DFT results

Ba2Zn3Si (Fmmm, No. 69), (012) slab by DFT-r2SCAN → surface energy 0.58 J/m²
Ga5Pb (Cmmm, No. 65), (130) slab by DFT-r2SCAN (remark: perhaps lowered by a distortion) → surface energy 0.15 J/m²
perovskite CaMnO3 (Pnma, No. 62), (011) slab by r²SCAN+U → surface energy 1.51 J/m²
Sn5Se7 (C2/m, No. 12), (101) slab by DFT-PBEsol → surface energy 0.21 J/m²